With r2SCAN+rVV10, we obtain for the reaction N-H* + SiH4 → N-SiH3* + H2 (first ligand exchange) on β-Si3N4(0001) with mixed NH2 (6.0 per nm²) and NH (6.0 per nm²) termination (1.50 nm² surface cell) (remark: not checked against measurements) an adsorption energy before reaction (negative if bound) of -0.23 eV, a reaction energy (from the separated reactants to the separated products) of -0.58 eV, a reaction energy (from the separated reactants to the adsorbed products, before desorption) of -0.63 eV and a desorption energy of the gaseous product of 0.06 eV. Calculations on Ti replacing As in As2Se3 (arsenic triselenide) in No. 12 (4i site, CN = 6 (Se), mean d = 2.68 Å) with HSE06 (remark: this charge state isn't settled) yield a distance from the Ti atom to its nearest neighbour, Se (charge +1) of 2.43 Å, a displacement of the Ti atom from the lattice site (charge +1) of 0.05 Å, a distance from the Ti atom to its nearest neighbour, Se (charge 0) of 2.60 Å, a displacement of the Ti atom from the lattice site (charge 0) of 0.14 Å, a distance from the Ti atom to its nearest neighbour, Se (charge -2) of 2.52 Å and a displacement of the Ti atom from the lattice site (charge -2) of 0.19 Å. With B3LYP-D4/C-PCM, we obtain for the first transition state in the aqueous cleavage of the Si-N bond of Si(NH2)2F-NHSiH3 (a cluster model of silicon nitride) by H3PO4 (3 further explicit waters, etchant at 1 mol/L, associative path; at this point: Si-O forms) a Si-N distance (bond to the leaving group) of 1.688 Å, a magnitude of the imaginary frequency of 51 cm-1, a Si-O distance (forming bond) of 2.819 Å and an angle between the forming bond and the bond to the leaving group of 79 degrees. Calculations on the gas-phase dissociation AlMe3 → AlMe2 + CH3 with PBE0-D3(BJ)//ωB97X-D3(BJ) (remark: not checked against measurements) yield a bond dissociation energy at 0 K of 3.38 eV. With r2SCAN, we obtain for H_i near the SiO2/GaN interface, both polar faces of GaN (0.1 Å deep in a-SiO2 from interface 2 with the (000-1) N face of GaN, coordination 1 N (q = +1), 1 Si (q = -1)) (remark: one site in one model; shallow levels aren't counted) a stable charge across the gap of GaN of 1 e. Calculations on a C atom (bonded to 3 H and N; one of 8 alike) of intact adsorbed Zr(NMe2)4 on Mo(110), with half a layer of O in threefold hollows (2×1) (coverage 0.89 per nm²) with r2SCAN ΔSCF on r2SCAN+rVV10 geometries (remark: not checked against measurements; partly dissociated, with a bond stretched by over 18%) yield a core-level C 1s binding-energy shift (relative to C bonded to 3 H and N in gaseous Zr(NMe2)4, after adding the adsorbate-free surface's work function) of -0.61 eV, an initial-state part of the C 1s shift (relative to C bonded to 3 H and N in gaseous Zr(NMe2)4, after adding the adsorbate-free surface's work function) of 1.37 eV and a final-state (screening) part of the C 1s shift (relative to C bonded to 3 H and N in gaseous Zr(NMe2)4, after adding the adsorbate-free surface's work function) of -1.98 eV. With r2SCAN-D4//ωB97X-D3(BJ), we obtain for the gas-phase dissociation AlMe(OEt) → Al(OEt) + CH3 (remark: not checked against measurements) a bond dissociation energy at 0 K of 1.48 eV. With r2SCAN, we obtain for interstitial N in BN in F-43m (charge -1) (remark: such values missed their lab check, which had only other elements) an initial-state B 1s binding-energy shift from the perfect crystal (mean over 2 atoms 1.4 Å from the defect's centre) of -1.75 eV, an initial-state B 1s binding-energy shift from the perfect crystal (mean over 2 atoms 2.2 Å from the defect's centre) of -1.73 eV and an initial-state B 1s binding-energy shift from the perfect crystal (mean over 2 atoms 2.5 Å from the defect's centre) of -0.53 eV. With r2SCAN-D4//ωB97X-D3(BJ), we obtain for the production of NH2⁻ plus TeBr by dissociative attachment of a free electron to vapor-phase TeBr(NH2) (remark: not checked against measurements) a thermochemical threshold energy at 0 K of 1.64 eV. Calculations on [MoO2(C2H3O2)(C2H4O2)(OH)(H2O)] (solvent: water) (distorted octahedral, singlet, ligand bound by 2 carboxyl O, protonated at carboxyl O; ligand, in any protonation state: acetate) with ωB97M-V/SMD//B3LYP-D4 with no outer waters yield an intrinsic atomic orbital charge on Mo of 1.88 e, an intrinsic atomic orbital charge on the C2H4O2 ligand of 0.04 e, an intrinsic atomic orbital charge on the C2H3O2 ligand of -0.57 e, an intrinsic atomic orbital charge on the hydroxide ligand of -0.37 e, a mean intrinsic atomic orbital charge per oxo ligand of -0.56 e and an intrinsic atomic orbital charge on the water ligand of 0.14 e. Calculations on W–S divacancy in freestanding monolayer 2H-WS2 with rev-vdW-DF2 yield a most stable charge with Fermi level in mid gap of 0.00 e. Calculations on C on Al's site in alpha-Al2O3 in R-3c (charge +3, spin 1, about C1 symmetry, nucleus: Al with 6 O at 1.83 to 1.99 Å, 1.85 Å from the atom with the most spin) with PBEsol on HSE06 geometries yield a net spin on the atom (in its Voronoi cell) of -0.004 electrons. With RPBE, we obtain for the As-for-Si substitution at the CoSi2(111)/3C-SiC(111) coincidence-lattice interface with Si/Si terminations (1 solute per 1.10 nm², 9:13 surface unit cell match, twist angle 13.9°, SiC strain 1.5% and 1.5%) (remark: the same calculation in r2SCAN missed its lab check; an idealized interface, with no sites tried inside the SiC) a Rice-Wang change in the work of separation per solute atom (negative if embrittling) (solute on the CoSi2 fracture surface) of -0.80 eV. Calculations on the reaction CH3CCH* → CH3CC* + H* on Si-terminated NbSi2(10-12) with harmonic transition-state theory on rev-vdW-DF2 (remark: this method missed its lab check on barriers) yield a log10 of the forward rate constant in s⁻¹ (200 °C) of 2.5, a log10 of the forward rate constant in s⁻¹ (300 °C) of 4.3, a log10 of the forward rate constant in s⁻¹ (400 °C) of 5.6, a log10 of the backward rate constant in s⁻¹ (300 °C, per site at unit coverages) of 2.3 and a log10 of the reaction probability per collision from the gas (300 °C) of 0.0. Calculations on amorphous InGaZnO4 (quenching rate = 270 K/ps) with one O atom replaced by Cl (charge +1, as a chloride ion, with Cl bonded to Ga at 2.21 Å, Ga at 2.29 Å, Zn at 2.81 Å, In at 2.97 Å) with r2SCAN (remark: a learned potential made the glass) yield a highest harmonic wavenumber of the defect's atoms, with the host held of 357 cm-1 and a Bader charge of that Cl of -0.62 e. With rev-vdW-DF2, we obtain for EtNH2 adsorbed on bare RuAl(110) (molecularly adsorbed at 1.00 per nm²) a shortest bond from adsorbate N to surface Ru of 2.25 Å. Calculations on CrB-type yttrium monosilicide (unit cell chosen so that c < a < b) with RPBE + Boltzmann transport with electron-phonon scattering (remark: the same calculation in r2SCAN missed its lab check on Hall coefficients for a constant mean free path; so anisotropic that a polycrystal's value can lie far from the mean) yield an ordinary weak-field Hall coefficient at 295 K (negative if electron-like) (field along a) of 0.931 ×10⁻¹⁰ m³/C, an ordinary weak-field Hall coefficient at 295 K (negative if electron-like) (field along b) of 4.61 ×10⁻¹⁰ m³/C, an ordinary weak-field Hall coefficient at 295 K (negative if electron-like) (field along c) of 6.77 ×10⁻¹⁰ m³/C, an ordinary weak-field Hall coefficient at 295 K (negative if electron-like) (averaged over directions) of 4.10 ×10⁻¹⁰ m³/C and a phonon-limited Hall mobility at 295 K (from the means over directions) of 17 cm²/(V s). Calculations on the Σ61 (954)[-111] symmetric tilt grain boundary in fcc Cu with LAK + Landauer transport (remark: the same calculation in r2SCAN missed its lab check; a lower structure may exist) yield a specific resistance of 0.139 fΩ m², a mean electron reflection probability of 13.5 % and a Landauer conductance per area of 0.9742 ×10¹⁵ S/m². With transition-state theory on ωB97M-V//r2SCAN+rVV10, we obtain for tricarbonyl(trimethylenemethane)ruthenium adsorbed on a full inhibitor layer of acetic acid (bound by AcOH + OH* → C2H3O2* + H2O; 4.1 per nm²) on amorphous TiO2 with 4.1 OH per 100 Å² of surface (1.46 nm² supercell) (remark: not checked against measurements; one patch of a glass that a learned potential made; with estimated vibrations) a Arrhenius activation energy of molecular desorption (250 °C) of 0.74 eV, a log10 of the rate constant of molecular desorption in s⁻¹ (150 °C) of 8.8, a log10 of the rate constant of molecular desorption in s⁻¹ (250 °C) of 10.5 and a log10 of the rate constant of molecular desorption in s⁻¹ (350 °C) of 11.6. With r2SCAN, we obtain for an O atom (bonded to 2 In and 2 Zn; 3.05 Å from the defect) at an O vacancy holding one H (charge +1; as H on metal; the missing O was bonded to 2 In and 2 Zn; nearest metals Zn at 1.9 Å, In at 2.1 Å, In at 2.3 Å, Zn at 2.9 Å and Zn at 3.5 Å) in amorphous indium zinc oxide with an atomic In:Zn ratio of 1:2 (remark: such values missed their lab check; a learned potential made the glass) a quadrupole coupling C_Q of ¹⁷O of 1.93 MHz and a field-gradient asymmetry η of 0.49. With RPBE on rescaled r2SCAN geometries, we obtain for a free-standing (110) nanofilm (thickness 1.21 nm) of NiAl (nickel monoaluminide) in No. 221 (6 layers of atoms, upper face decorated with ordered nitrogen adatoms (8.6 nm⁻²), J ∥ [1-10], T = 300 K) (remark: not checked against measurements) a ballistic conductance per width of 8.15 G₀/nm, a ballistic conductance per cross-sectional area of 0.510 ×10¹⁵ S/m², a ratio to the bulk's ballistic conductance per area of 0.512, a ratio to the bulk's conductivity (at the same constant relaxation time) of 0.270 and a ratio to the clean film's ballistic conductance (along the same crystal direction) of 0.586. With ωB97M-V//ωB97X-D3(BJ), we obtain for the metathesis reaction MoO2Br2 + SiH2I2 → MoO2BrI + SiH2BrI in the gas phase a Eckart tunneling factor at the highest transition state (100 °C) of 1, a Eckart tunneling factor at the highest transition state (200 °C) of 1, a Eckart tunneling factor at the highest transition state (300 °C) of 1 and a Eckart tunneling factor at the highest transition state (400 °C) of 1. Calculations on interstitial Mg in monoclinic ZrO2 in P21/c with r2SCAN with HSE06 band edges (remark: a lower state may be missing; a further charge may be stable) yield a highest stable charge of 2 e and a lowest stable charge of 0.00 e. Calculations on the BeBr + Br channel of gas-phase BeBr2 dissociation with CCSD(T)//ωB97X-D3(BJ) (remark: not checked against measurements) yield a bond dissociation energy at 0 K of 4.83 eV. Calculations on the gas-phase dissociative ionization e⁻ + Hf(EtCp)(NMe2)3 → Hf(EtCp)(NMe2)2⁺ (rearranged) + NMe2 + 2 e⁻ with ωB97M-V//ωB97X-D3(BJ) (remark: not checked against measurements) yield a thermochemical threshold energy at 0 K of 8.78 eV. Calculations on an H atom (neighbours Ga at 1.60 Å (which has 3 O), In at 1.89 Å (5 O); nearest O at 2.53 and 2.63 Å) at an O vacancy holding one H (charge +1; as H on metal; the missing O was bonded to 2 In and 1 Ga; nearest metals Ga at 1.7 Å, In at 2.1 Å, In at 3.3 Å, In at 3.5 Å and Ga at 3.6 Å) in amorphous 2:3:1 indium-gallium-zinc oxide with LAK on r2SCAN geometries (remark: such values missed their lab check, which had only other elements; a learned potential made the glass) yield a quadrupole coupling C_Q of ²H of 0.099 MHz and a field-gradient asymmetry η of 0.14. With r2SCAN-D4//PBE0-D3(BJ), we obtain for the gas-phase reaction [In(iBu)3]2 → 2 In(iBu)3 (remark: the dimer is a loose pair) a dissociation enthalpy at 298 K of 47.6 kJ/mol. With detailed balance with unit sticking on rev-vdW-DF2, we obtain for adsorbed SiH2I2 on the silicon-terminated (210) surface of HfSi (indexed with b < c < a) (remark: this method missed its lab check on binding energies; some starts fell apart, so it may be short-lived) a log10 of the desorption rate constant in s⁻¹ (200 °C) of -4.5, a log10 of the desorption rate constant in s⁻¹ (300 °C) of -0.7 and a log10 of the desorption rate constant in s⁻¹ (400 °C) of 1.9. Calculations on CH3I_ads → CH3_ads + I_ads on aluminum-terminated theta-phase CuAl2(001) with harmonic transition-state theory on optB88-vdW//rev-vdW-DF2 (remark: the same calculation in rev-vdW-DF2 missed its lab check on barriers) yield a log10 of the forward rate constant in s⁻¹ (200 °C) of 6.6, a log10 of the forward rate constant in s⁻¹ (300 °C) of 7.6, a log10 of the forward rate constant in s⁻¹ (400 °C) of 8.3, a log10 of the backward rate constant in s⁻¹ (300 °C, per site at unit coverages) of -7.4 and a log10 of the reaction probability per collision from the gas (300 °C) of -2.6. With harmonic transition-state theory on r2SCAN+rVV10//rev-vdW-DF2, we obtain for the elementary step cyclo[C(CH2CH3)CH2CH2CHCHCH]* → cyclo[C(CH2CH3)CH2CHCHCHCH]* + H* on the Ru(10-11) surface (remark: the same calculation in rev-vdW-DF2 missed its lab check on barriers) a log10 of the forward rate constant in s⁻¹ (200 °C) of 13.0, a log10 of the forward rate constant in s⁻¹ (300 °C) of 13.1, a log10 of the forward rate constant in s⁻¹ (400 °C) of 13.1, a log10 of the backward rate constant in s⁻¹ (300 °C, per site at unit coverages) of 5.8 and a log10 of the reaction probability per collision from the gas (300 °C) of 0.0. With HSE06, we obtain for Rb2Hg7 in No. 164 (cell and coordinates from the r²SCAN meta-GGA) a product ρλ of resistivity and mean free path (constant mean free path, along a) of 26.5 ×10⁻¹⁶ Ω m², a product ρλ of resistivity and mean free path (constant mean free path, along c) of 26.3 ×10⁻¹⁶ Ω m² and a product ρλ of resistivity and mean free path (constant mean free path, from the conductivity's mean over directions) of 26.5 ×10⁻¹⁶ Ω m². With r2SCAN ΔSCF on r2SCAN+rVV10 geometries, we obtain for a surface Si atom (bonded to 3 C, and to O of the adsorbate; level with the adsorbate-free surface's top heavy atom) beside reacted atomic O (turned into OH (with H from the slab, on Si)) on 4H-SiC(0001), with one H on each top Si atom (coverage 1.02 per nm²) (remark: other products may be lower) a core-level Si 2p3/2 binding energy (from the vacuum level of the adsorbate-free surface, calibrated to one measured line) of 106.03 eV, a core-level Si 2p3/2 binding-energy shift (relative to the substrate's own line) of 0.40 eV, an initial-state part of the Si 2p3/2 shift (relative to the substrate's own line) of 0.01 eV and a final-state (screening) part of the Si 2p3/2 shift (relative to the substrate's own line) of 0.39 eV.